Simulation summary

Calculations on Ca3PdAl3 (C2/m) with r2SCAN yield an avg. Bader charge (Ca) of 1.33 e, an avg. Bader charge (Pd) of -2.65 e and an avg. Bader charge (Al) of -0.45 e.

Calculations on Ce2AsON (P3m1) with r2SCAN yield an avg. Bader charge (Ce) of 1.99 e, an avg. Bader charge (As) of -1.23 e, an avg. Bader charge (O) of -1.26 e and an avg. Bader charge (N) of -1.49 e.

Calculations on Ca4TaN4 (P-1) with r2SCAN yield an avg. Bader charge (Ca) of 1.39 e, an avg. Bader charge (Ta) of 2.28 e and an avg. Bader charge (N) of -1.88 e.

With r2SCAN+rVV10, we obtain for C3H3O3N3 (C2/c) an avg. Bader charge (C) of 2.04 e, an avg. Bader charge (H) of 0.55 e, an avg. Bader charge (O) of -1.25 e and an avg. Bader charge (N) of -1.34 e.

Calculations on Y4Bi3As (Cmmm) with r2SCAN+rVV10 yield an avg. Bader charge (Y) of 1.73 e, an avg. Bader charge (Bi) of -1.68 e and an avg. Bader charge (As) of -1.89 e.

With r2SCAN, we obtain for YPd2 (P6/mmm) an avg. Bader charge (Y) of 1.80 e and an avg. Bader charge (Pd) of -0.90 e.

With r2SCAN+rVV10, we obtain for C4H20FO4P (I4_1/a) an avg. Bader charge (C) of -0.79 e, an avg. Bader charge (H) of 0.31 e, an avg. Bader charge (P) of 2.88 e, an avg. Bader charge (O) of -1.29 e and an avg. Bader charge (F) of -0.82 e.

Calculations on Sb6O7(SO4)2 (Ccc2) with r2SCAN yield an avg. Bader charge (Sb) of 2.05 e, an avg. Bader charge (O) of -1.36 e and an avg. Bader charge (S) of 4.04 e.

With r2SCAN, we obtain for Sc2HfRh5B2 (P4/mbm) an avg. Bader charge (Sc) of 1.67 e, an avg. Bader charge (Hf) of 1.61 e, an avg. Bader charge (Rh) of -0.93 e and an avg. Bader charge (B) of -0.14 e.

With r2SCAN+rVV10, we obtain for La3NSe2 (C2/c) an avg. Bader charge (La) of 1.56 e, an avg. Bader charge (N) of -1.87 e and an avg. Bader charge (Se) of -1.41 e.

Calculations on Pd5Te2 (C2/m) with r2SCAN yield an avg. Bader charge (Pd) of -0.11 e and an avg. Bader charge (Te) of 0.28 e.

With r2SCAN+U, we obtain for Ba2GdPuO6 (Fm-3m) an avg. Bader charge (Ba) of 1.60 e, an avg. Bader charge (Gd) of 2.11 e, an avg. Bader charge (Pu) of 2.57 e and an avg. Bader charge (O) of -1.31 e.

With r2SCAN, we obtain for Ag3Al4 (R3m) an avg. Bader charge (Ag) of -0.48 e and an avg. Bader charge (Al) of 0.36 e.

Calculations on CuInHfSe4 (Imma) with r2SCAN yield an avg. Bader charge (Cu) of 0.49 e, an avg. Bader charge (In) of 1.24 e, an avg. Bader charge (Hf) of 2.11 e and an avg. Bader charge (Se) of -0.96 e.

Calculations on YFeC2 (Amm2) with r2SCAN yield an avg. Bader charge (Y) of 1.85 e, an avg. Bader charge (Fe) of 0.39 e and an avg. Bader charge (C) of -1.12 e.

Calculations on strontium fluoride (P-62m) with r2SCAN yield an avg. Bader charge (Sr) of 1.71 e and an avg. Bader charge (F) of -0.86 e.